Calculated properties

| Crystal | Symmetry | Method | Result |
|---|---|---|---|
| Mg₇Sm₂Sb₇ | #164 | r²SCAN | crystallographic density D_x 4.98 g/cm³; density of states at the Fermi energy 0.238 per eV per atom |
| Eu₃As₂O₈ | #166 | r²SCAN | crystallographic density D_x 6.77 g/cm³; energy of cohesion 5.14 eV atom⁻¹; density of states at the Fermi energy 0.06 per eV per atom |
| Al₃PdNi₂Zr₃ | #189 | r²SCAN | crystallographic density D_x 6.46 g/cm³; decomposition energy ΔE_d (compound minus competing phases) 15 meV/atom; energy of cohesion 5.29 eV atom⁻¹; density of states at the Fermi energy 0.42 per eV per atom |
| matlockite-type SrBrF | #129 | r2SCAN+rVV10 | crystallographic density D_x 4.81 g/cm³; decomposition energy ΔE_d (compound minus competing phases) -76 meV/atom; energy of cohesion 4.87 eV atom⁻¹ |